Zr5Rh3S (space group P63/mcm) / r²SCAN / calculated band gap: 0.00 eV
GeF2 (space group P212121) / HSE / calculated band gap: 5.23 eV
LiMg2Pt2P2 (space group P-4m2) / r²SCAN / calculated band gap: 0.00 eV
InSbBr6 (space group C2) / DD-RSH-CAM with spin-orbit coupling / calculated band gap: 3.60 eV